First-principles data

## Ti1.25Sc3.75Si3 (space group #193), chemically disordered alloy
r2SCAN results
mixing energy: 51.7 meV/atom
interaction parameter: 0.441 eV per shared site
density: 3.52 g/cm³
volume above Vegard's law: -0.3 %

## CdTe, Be migration by the interstitial mechanism, zinc-blende, charge +2
HSE06 results
remark: this method missed its lab check
migration barrier (in all three dimensions): 0.78 eV

## rhombohedral BiFeO3 (space group #161), neutral vacancy on the bismuth sublattice, Bi-rich
r2SCAN+U results
formation energy: 6.2 eV

## O12Ta2Y5 (space group #12), (001) slab, Y termination above 2 O
r2SCAN results
work function: 2.5 eV

## Dy3InN (space group Pm-3m), (110) surface, ending in 2 Dy over DyInN and, on the other side, ending in DyInN over 2 Dy
r2SCAN results
mean surface energy: 1.63 J/m²
mean tensile surface stress averaged over directions: 1.2 N/m

## F6FeNb (space group #2), (-111) slab, F termination above 2 F
r2SCAN+U results
moment within spheres of topmost atoms (Nb): 0.42 μB
moment within spheres of topmost atoms (Fe): 3.39 μB

## Cu2ZnZr (space group #225), (111) slab, a half-occupied layer of Cu termination above Zn
r2SCAN results
work function: 4.1 eV

## BrNTh (space group #129), nitrogen self-interstitial
HSE06 results
remark: further charges may be stable
transition level above valence band (-1/-3): 3.40 eV
transition level below conduction band (-1/-3): 0.23 eV

## Ba2Bi2Ca (space group #36), vacancy on the bismuth sublattice, site 4a at 0 0.18 0.74
r2SCAN+rVV10 with HSE06 band edges results
zero phonon line (electron capture at charge +2): 0.84 eV
relaxation energy (electron capture at charge +2): 0.22 eV
mean phonon energy (electron capture at charge +2): 13 meV
lower bound on the Huang Rhys factor (electron capture at charge +2): 16.9
classical barrier to nonradiative capture (electron capture at charge +2): 0.43 eV
emission peak if radiative (electron capture at charge +2): 0.62 eV

## Ti3Mn2In (space group P4/mmm), (001) surface, ending in Ti over Mn
r2SCAN results
work function: 3.3 eV

## Li2O (space group #62), hydrogen in an interstitial position
r2SCAN with HSE06 band edges results
transition level above valence band (+1/-1): 4.11 eV
transition level below conduction band (+1/-1): 3.38 eV

## Br4Li2Mg (space group #65), selenium on the bromine site, site 4j at 0 0.26 0.5
r2SCAN with HSE06 band edges results
zero phonon line (electron capture at charge 0): 3.83 eV
relaxation energy (electron capture at charge 0): 1.21 eV
mean phonon energy (electron capture at charge 0): 30 meV
lower bound on the Huang Rhys factor (electron capture at charge 0): 40.7
classical barrier to nonradiative capture (electron capture at charge 0): 1.43 eV
emission peak if radiative (electron capture at charge 0): 2.62 eV